With SevenNet-0 (machine-learned potential), we obtain for Ag3Sc2 (space group I4/mmm, no. 139) a c44 of 28.00 GPa and a ν_H of 0.392.

With SevenNet-l3i5 (machine-learned potential), we obtain for InY2O (space group R-3m, no. 166) a c44 of 37.86 GPa, a ν_H of 0.382, a longitudinal acoustic velocity (polycrystalline average) of 4.564 km s⁻¹, a polycrystalline transverse sound velocity of 1.995 km s⁻¹ and a Debye temperature from elastic constants of 247.2 K.

Calculations on Li2SrTe2 (space group I4/mmm, no. 139) with PET-OMAD-S (machine-learned potential) yield a c44 of 6.48 GPa, a ν_H of 0.321, a longitudinal acoustic velocity (polycrystalline average) of 3.309 km s⁻¹, a polycrystalline transverse sound velocity of 1.698 km s⁻¹ and a Debye temperature from elastic constants of 191.5 K.

With PET-MAD-S 1.6 (machine-learned potential), we obtain for Ti3Ta3Al2C4 (space group P-3m1) a c44 of 143.1 GPa, a ν_H of 0.217, a longitudinal acoustic velocity (polycrystalline average) of 6.204 km s⁻¹, a polycrystalline transverse sound velocity of 3.731 km s⁻¹ and a Debye temperature from elastic constants of 522.7 K.

With PET-OMat-S (machine-learned potential), we obtain for Al4PAs2Sb (space group I-42m) a c44 of 48.95 GPa, a ν_H of 0.259, an empirical-model Hv of 5.629 GPa, a longitudinal acoustic velocity (polycrystalline average) of 5.718 km s⁻¹, a polycrystalline transverse sound velocity of 3.261 km s⁻¹ and a Debye temperature from elastic constants of 372.5 K.

With MACE-MPA-0 (machine-learned potential), we obtain for Ni2TiCa (space group P4/mmm, no. 123) a c44 of 28.03 GPa, a ν_H of 0.308, a longitudinal acoustic velocity (polycrystalline average) of 5.021 km s⁻¹, a polycrystalline transverse sound velocity of 2.642 km s⁻¹ and a Debye temperature from elastic constants of 343.4 K.

Calculations on MgPd4Zn2Ga (space group P4/mmm) with MACE-MPA-0 (machine-learned potential) yield a c44 of 65.97 GPa, a ν_H of 0.362, a longitudinal acoustic velocity (polycrystalline average) of 4.145 km s⁻¹, a polycrystalline transverse sound velocity of 1.927 km s⁻¹ and a Debye temperature from elastic constants of 262.3 K.

With PBEsol, we obtain for Be3Hg2S4Se (space group R3m, no. 160) a c44 of 25.15 GPa, a ν_H of 0.324, a longitudinal acoustic velocity (polycrystalline average) of 4.372 km s⁻¹, a polycrystalline transverse sound velocity of 2.229 km s⁻¹ and a Debye temperature from elastic constants of 280.6 K.

Calculations on Ba2NaSbO (space group P4/mmm, no. 123) with MACE-MPA-0+D3(BJ) (machine-learned potential) yield a c44 of 30.68 GPa, a ν_H of 0.231, a longitudinal acoustic velocity (polycrystalline average) of 3.901 km s⁻¹, a polycrystalline transverse sound velocity of 2.308 km s⁻¹ and a Debye temperature from elastic constants of 249.9 K.

With PET-OMat-S (machine-learned potential), we obtain for AlIn2Zr (space group I4/mmm, no. 139) a c44 of 57.08 GPa, a ν_H of 0.216, a longitudinal acoustic velocity (polycrystalline average) of 4.847 km s⁻¹, a polycrystalline transverse sound velocity of 2.916 km s⁻¹ and a Debye temperature from elastic constants of 347.9 K.

Calculations on Ga4AlP4Sb (space group R3m, no. 160) with PET-MAD-S 1.6 (machine-learned potential) yield a c44 of 38.52 GPa, a ν_H of 0.252, an empirical-model Hv of 6.401 GPa, a longitudinal acoustic velocity (polycrystalline average) of 5.522 km s⁻¹, a polycrystalline transverse sound velocity of 3.179 km s⁻¹ and a Debye temperature from elastic constants of 376.1 K.

With PET-MAD-S 1.6 (machine-learned potential), we obtain for BeK2Cs2As2 (space group R-3m, no. 166) a c44 of 2.57 GPa and a ν_H of 0.350.

With HSE06, we obtain for Al3ZnTi2 (space group R-3m, no. 166) a c44 of 103.0 GPa, a ν_H of 0.169, a longitudinal acoustic velocity (polycrystalline average) of 7.722 km s⁻¹, a polycrystalline transverse sound velocity of 4.875 km s⁻¹ and a Debye temperature from elastic constants of 640.7 K.

Calculations on PtIr2Cu (space group P4/mmm) with HSE06 yield a c44 of 163.5 GPa, a ν_H of 0.314, a longitudinal acoustic velocity (polycrystalline average) of 4.710 km s⁻¹, a polycrystalline transverse sound velocity of 2.455 km s⁻¹ and a Debye temperature from elastic constants of 341.1 K.

Calculations on Ru4FeMnHf2 (space group I4/mmm, no. 139) with PET-OMat-S (machine-learned potential) yield a c44 of 109.1 GPa, a ν_H of 0.297, a longitudinal acoustic velocity (polycrystalline average) of 5.277 km s⁻¹, a polycrystalline transverse sound velocity of 2.836 km s⁻¹ and a Debye temperature from elastic constants of 380.2 K.

With MACE-MPA-0 (machine-learned potential), we obtain for Zr5HfC3N3 (space group P3m1, no. 156) a c44 of 101.1 GPa, a ν_H of 0.257, a longitudinal acoustic velocity (polycrystalline average) of 7.178 km s⁻¹, a polycrystalline transverse sound velocity of 4.108 km s⁻¹ and a Debye temperature from elastic constants of 582.7 K.

Calculations on Ga3AlN2Sb2 (space group P3m1, no. 156) with MACE-MPA-0 (machine-learned potential) yield a c44 of 1.97 GPa and a ν_H of 0.394.

With WC, we obtain for SnSr2 (space group Fm-3m, no. 225) a c44 of 13.66 GPa, a ν_H of 0.247, a longitudinal acoustic velocity (polycrystalline average) of 3.520 km s⁻¹, a polycrystalline transverse sound velocity of 2.041 km s⁻¹ and a Debye temperature from elastic constants of 194.7 K.

Calculations on HfTi2GeC4 (space group P3m1) with SevenNet-0 (machine-learned potential) (remark: doubtful: it relaxed to a cell whose proportions differ from the given one's by over 8%) yield a c44 of 54.68 GPa, a ν_H of 0.384, a longitudinal acoustic velocity (polycrystalline average) of 5.136 km s⁻¹, a polycrystalline transverse sound velocity of 2.232 km s⁻¹ and a Debye temperature from elastic constants of 317.1 K.

With PET-OMat-S (machine-learned potential), we obtain for Al5PSb4 (space group R3m, no. 160) a c44 of 26.29 GPa, a ν_H of 0.266, an empirical-model Hv of 4.432 GPa, a longitudinal acoustic velocity (polycrystalline average) of 4.894 km s⁻¹, a polycrystalline transverse sound velocity of 2.765 km s⁻¹ and a Debye temperature from elastic constants of 300.7 K.

Calculations on Sc2SSeH2 (space group P-3m1, no. 164) with MACE-MPA-0+D3(BJ) (machine-learned potential) yield a c44 of 68.25 GPa, a ν_H of 0.233, a longitudinal acoustic velocity (polycrystalline average) of 6.856 km s⁻¹, a polycrystalline transverse sound velocity of 4.045 km s⁻¹ and a Debye temperature from elastic constants of 564.5 K.

With MACE-MPA-0 (machine-learned potential), we obtain for CuNb2Ge (space group P4/mmm, no. 123) a c44 of 100.6 GPa and a ν_H of 0.382.

With PET-OMat-S (machine-learned potential), we obtain for NaLaTe2 (space group R-3m) a c44 of 13.03 GPa, a ν_H of 0.266, a longitudinal acoustic velocity (polycrystalline average) of 3.042 km s⁻¹, a polycrystalline transverse sound velocity of 1.719 km s⁻¹ and a Debye temperature from elastic constants of 173.7 K.

Calculations on VFePtPd (space group I-4m2) with PET-OMat-S (machine-learned potential) yield a c44 of 108.7 GPa and a ν_H of 0.282.

Calculations on NbW3Mo2C3 (space group P3m1) with PET-MAD-S 1.6 (machine-learned potential) yield a c44 of 109.3 GPa, a ν_H of 0.309, a longitudinal acoustic velocity (polycrystalline average) of 5.877 km s⁻¹, a polycrystalline transverse sound velocity of 3.089 km s⁻¹ and a Debye temperature from elastic constants of 440.6 K.

With PET-OMat-S (machine-learned potential), we obtain for HfTaRh6 (space group P4/mmm) a c44 of 171.4 GPa, a ν_H of 0.265, a longitudinal acoustic velocity (polycrystalline average) of 5.557 km s⁻¹, a polycrystalline transverse sound velocity of 3.143 km s⁻¹ and a Debye temperature from elastic constants of 421.9 K.

With PET-OMat-S (machine-learned potential), we obtain for TaNi2Al3 (space group P4/mmm) a c44 of 118.7 GPa, a ν_H of 0.295, a longitudinal acoustic velocity (polycrystalline average) of 5.786 km s⁻¹, a polycrystalline transverse sound velocity of 3.117 km s⁻¹ and a Debye temperature from elastic constants of 434.4 K.

With PBEsol, we obtain for GaHg2CuTe4 (space group I-42m, no. 121) a c44 of 26.26 GPa, a ν_H of 0.328, a longitudinal acoustic velocity (polycrystalline average) of 3.206 km s⁻¹, a polycrystalline transverse sound velocity of 1.620 km s⁻¹ and a Debye temperature from elastic constants of 173.2 K.

Calculations on CuLaBaO4 (space group I4mm, no. 107) with MACE-MPA-0 (machine-learned potential) yield a c44 of 52.81 GPa, a ν_H of 0.280, a longitudinal acoustic velocity (polycrystalline average) of 4.809 km s⁻¹, a polycrystalline transverse sound velocity of 2.656 km s⁻¹ and a Debye temperature from elastic constants of 360.1 K.

With PBEsol, we obtain for BaAgP (space group P63/mmc) a c44 of 33.16 GPa, a ν_H of 0.247, a longitudinal acoustic velocity (polycrystalline average) of 4.191 km s⁻¹, a polycrystalline transverse sound velocity of 2.431 km s⁻¹ and a Debye temperature from elastic constants of 274.6 K.

With SevenNet-l3i5 (machine-learned potential), we obtain for CuAgLi (space group P3m1, no. 156) a c44 of 21.01 GPa, a ν_H of 0.358, a longitudinal acoustic velocity (polycrystalline average) of 3.910 km s⁻¹, a polycrystalline transverse sound velocity of 1.840 km s⁻¹ and a Debye temperature from elastic constants of 250.6 K.

With SevenNet-0+D3(BJ) (machine-learned potential), we obtain for Tl4LiF5 (space group I4/m, no. 87) a c44 of 11.22 GPa, a ν_H of 0.299, a longitudinal acoustic velocity (polycrystalline average) of 1.938 km s⁻¹, a polycrystalline transverse sound velocity of 1.037 km s⁻¹ and a Debye temperature from elastic constants of 131.2 K.